First-principles data

Calculations on the etch step (*N)2(*NH)SiF + H2O(g) → (*N)2SiF(OH)···*NH2 (H2O adding across the Si-N back bond (to *NH)) on amorphous Si3N4 with 4.3 NH2 and 4.3 NH per nm² (at the Si that starts bonded to F at 1.61, N at 1.70, N at 1.78 and N at 1.82 Å, 1.16 nm² cell) with r2SCAN+rVV10 (remark: its edge-sharing tetrahedra may be unusually reactive; one patch of a glass that a learned potential made; one site of one small amorphous model; other bonds change too; the surface is metastable, as it has a lower form) yield a zero-point vibrational energy (ZPVE) contribution to the reaction energy from isolated reactants to product of 0.14 eV.
With HISS, we obtain for N on Si's site with added H near the interface of SiO2 on Si0.75Ge0.25(001) strained to Si (2.4 Å into the Si0.75Ge0.25 from interface 1) (remark: one site in one model; includes a wider rearrangement of the stack; not checked against measurements) a binding energy of H relative to a free H atom (positive if bound), charge state +1 before and after binding of 2.46 eV, a binding energy of H relative to a free H atom (positive if bound), charge state 0 before and after binding of 2.41 eV, a binding energy of H relative to a free H atom (positive if bound), charge state -1 before and after binding of 2.47 eV, a hydrogen binding energy referenced to the free atom (Fermi energy at the Si0.75Ge0.25 valence-band maximum, positive if favourable) of 2.46 eV, an Eb vs. free H atom (EF = Ev + Eg/2 in Si0.75Ge0.25, > 0 if bound) of 2.41 eV and a BE w.r.t. free H atom (positive = bound, EF at Si0.75Ge0.25 CB edge) of 2.47 eV.
With DFT-PBEsol, we obtain for the band of the rock of CH3 bonded to N (mixed with the rock of CH3 bonded to C; rock of CH2 bonded to C and N; the higher in wavenumber of 2 such; 3 modes per cell) at the reacting site after the step N-H* + Hf(NEtMe)4 → N-Hf(NEtMe)3* + HNEtMe on Si(100)-(2×1), with one NH2 and one H on each dimer, and every NH2 on the same side of the row (1.2 nm² cell) (remark: not checked against measurements; the product may have lower forms; rough, from few k-points) an IIR per cell (in-plane, x + y) of 120 km/mol.
Calculations on RuH2(PF3)(ads) → RuH(PF3)(ads) + H(ads) on RuAl(110) with mixed Al/Ru termination with optB88-vdW//rev-vdW-DF2 (remark: the same calculation in rev-vdW-DF2 missed its lab check; a ligand is bound by another atom than usual) yield a barrier height from the adsorbed reactant to the transition state of 0.12 eV.
Calculations on Al(CH3)Cl adsorbed on Al-terminated Al3Ta(110) precovered with 9.3 C per nm² (1.4 nm² cell) with optB88-vdW//rev-vdW-DF2 (remark: the same calculation in rev-vdW-DF2 missed its lab check on clean surfaces; the surface itself rearranges; the layer rearranges into a higher form than its reference, and a lower one may exist; an adsorbed state may be short-lived; the layer has a lower arrangement that the search missed; the search may have missed a lower arrangement of the layer; may include a further rebuilding of the surface) yield a ΔE_form (ref. Al(s), CH4(g), HCl(g), H2(g)) of -2.67 eV.
With r2SCAN + transition-state theory with a kT/h prefactor, we obtain for an N vacancy near the SiO2/polar-Al0.25Ga0.75N interfaces (5.9 Å into the Al0.25Ga0.75N from interface 2, the N face, (000-1), of Al0.25Ga0.75N against SiO2, total charge +2, reaction: H in the N vacancy → the vacancy + H on a nearby anion) (remark: one path at one site in one model; the products have a lower arrangement; not checked against measurements) a log10 k_−1 (k_−1 in s⁻¹, reverse step, ZPE-corrected) at 125 °C of 6.0 and a log10 k_−1 (k_−1 in s⁻¹, reverse step, ZPE-corrected) at 400 °C of 9.0.
With rev-vdW-DF2, we obtain for the transition state for diffusion of Cl into the Si-terminated C49-TiSi2(021) surface (axes a < c < b, 1.2 Cl atoms/nm², between its most stable site on the surface and that up to 2.37 Å deep) (remark: the real surface would probably be partly covered by its own adatoms; the saddle leads to a state with a displaced host atom) a largest shift in a host atom's position of 1.33 Å and a host strain energy E_strain of 3.97 eV.
With r2SCAN+rVV10, we obtain for the band of the rock of CH3 bonded to C (the highest in wavenumber of 3 such; 4 modes per cell) at the reacting site after the step O-H* + Mo(NtBu)2(NMe2)2 → O-Mo(NtBu)2(NMe2)* + HNMe2 on α-cristobalite SiO2(101) surface with 4.9 single silanol groups per nm² (1.6 nm² cell) (remark: such values missed their lab check in r2SCAN+rVV10; the product may have lower forms) a harmonic vibrational frequency of the band's lowest mode of 1037 cm⁻¹ and an ω_harm (highest mode of the band) of 1042 cm⁻¹.
Calculations on the reaction TiCl4 → TiCl3* + Cl* (dissociative adsorption) on bare amorphous InGaZnO4 (1.16 nm² cell) with transition-state theory on r2SCAN+rVV10 (remark: this method missed its lab check on barriers; a lower path may exist; one patch of a glass that a learned potential made) yield a log10(k/s⁻¹) from the adsorbed state at 100 °C of 7.0, a log10(k/s⁻¹) from the adsorbed state at 200 °C of 8.2, a log10(k/s⁻¹) from the adsorbed state at 300 °C of 8.9 and a log10(k/s⁻¹) from the adsorbed state at 400 °C of 9.4.
With LAK on r2SCAN geometries, we obtain for the F-43m InP host with hafnium incorporated at 3.12% of the indium lattice positions (6.1×10²⁰ cm⁻³) (periodic array of neutral dopants, at the undoped r2SCAN+rVV10 lattice, no spin-orbit coupling) (remark: the same calculation in HSE06 missed its lab check; the band is ill-defined, so it's taken as rigid; dopant states pin the Fermi level, so the carrier count is an estimate) a Fermi level relative to the valence band maximum of 1.937 eV and a blue shift of the absorption edge of 0.351 eV.
With PBEsol on r2SCAN geometries, we obtain for Si migration by the vacancy mechanism in V2N (space group P-31m) (on V's site, paired with a vacancy of V) (remark: the same calculation in r2SCAN missed its lab check) an activation energy for diffusion with a frozen-in vacancy concentration of 2.14 eV.
With DD-r2SCAN, we obtain for Al on C's site in 4H-SiC (space group P63mc) (on the hexagonal site of C, net spin 2 μB at charge +1 and 1 μB at charge 0) (remark: the same atoms are lower as another defect; the spin is unsure) a mass-weighted structural difference ΔQ = (Σ mi ΔR_i²)^½ between charge states +1 and 0 of 0.84 amu^½ Å and a maximum displacement of any atom between the q = +1 and q = 0 geometries of 0.07 Å.